Formula; Space group; System; Functional; Remark; Highest Γ-point phonon frequency [1/cm]
trigonal Pt2ZrSe4Te2; P-3m1; -; rVV10; without LO-TO splitting; 234
rhombohedral TiHf2Se6; R-3; -1.5% biaxial strain in the (0001) plane; r2SCAN+D3(BJ); without LO-TO splitting; 262
tetragonal Cd2OTe; I-42d; -; r2SCAN; without LO-TO splitting; 413
orthorhombic MoTiGe2Si2; Amm2; +2% uniaxial strain along [001]; r2SCAN; without LO-TO splitting; 336
trigonal HgYCsF6; P312; +1% uniaxial strain along [0001]; PBEsol; without LO-TO splitting; 440
Mg2NiZn; Fm-3m; -; optPBE-vdW; without LO-TO splitting; 270
monoclinic NbCuO3; C2/m; -2% biaxial strain in the (001) plane; r2SCAN; without LO-TO splitting; 891
orthorhombic FeNbHf; Imma; -; HISS; without LO-TO splitting; 324
tetragonal ZnHg2Cd2S5; I-4m2; -0.5% biaxial strain in the (001) plane; PBEsol; without LO-TO splitting; 294
tetragonal AuNaF4; I4/mcm; -; PBEsol; without LO-TO splitting; 572
tetragonal GaIn2P3; I-4m2; -0.75% biaxial strain in the (001) plane; PBEsol; without LO-TO splitting; 346
monoclinic SnSTe; C2/m; -; rev-vdW-DF2; without LO-TO splitting; 262